Calculations on Ge-doped Σ13 (431)[1̄11] symmetric tilt grain boundary in bcc Mo (1.01 nm² per solute atom) with RPBE (remark: the same calculation in r2SCAN missed its lab check) yield a segregation energy at the preferred site with respect to the substitutional position in bulk Mo (negative = exothermic) of -0.63 eV.